First-principles data

[r²SCAN] SnGeSi14 [P-42m], +3% uniaxial strain along [001]: lattice constant a = 5.478 Å, lattice constant c = 11.37 Å, density = 2.844 g/cm³, mean distance to the nearest neighbour = 2.391 Å, shortest distance from Si to its first shell of neighbours = 2.375 Å, longest distance from Si to its first shell of neighbours = 2.543 Å
[DFT-LDA] N6 Ti3 V1 W2 [No. 38], at 4 GPa: density of states within about 0.4 eV of the Fermi level = 0.404 states/eV per atom
[HSE] Cu3 Na1 O2 [No. 166], at 10 GPa: computed smallest direct gap = 2.879 eV
[PET-OMat-S (machine-learned potential)] CaMg14Nb [P-6m2], +1.6% biaxial strain in the (0001) plane: volume = 23.7 Å³/atom
[GGA-PBE] Sc2GaN3 [I4/mmm]: formation energy = -1.30 eV/atom
[GGA-PBEsol] Ag4 Al1 Sr5 [No. 123]: formation energy = -0.19 eV/atom
[GGA-PBE] Cd2 Ge1 N4 Si1 [No. 7]: computed smallest direct gap = 1.522 eV
[PET-OMAD-S (machine-learned potential)] MgAl2S2Se2 [I41md], +3.6% biaxial strain in the (001) plane: volume = 20.7 Å³/atom